## ordered Mn₂Ga₀.₅Al₀.₅C (P6̄m2)
DFT (r2SCAN) results
magnetic moment: 0.00 μ_B/atom

## Si₂Te₃ (P1)
rev-vdW-DF2 results
magnetic moment: 0.00 μ_B/atom